{"formula": "hexagonal B3 Ni3 Rh3 Ti1", "sg": "P63mc, No. 186", "xc": "DFT (r2SCAN)", "volume [Å³/atom]": 10.7}
{"formula": "monoclinic Cl1 Cu2 F5 K1", "sg": "Cc, No. 9", "xc": "r²SCAN+rVV10", "volume [Å³/atom]": 15.8}
{"formula": "orthorhombic Cs1 F7 Gd2", "sg": "Cmmm, No. 65", "xc": "DFT (r2SCAN)", "volume [Å³/atom]": 18.6}
{"formula": "HgCd2I6", "sg": "I-42m", "xc": "DFT (r2SCAN)", "volume [Å³/atom]": 56.7}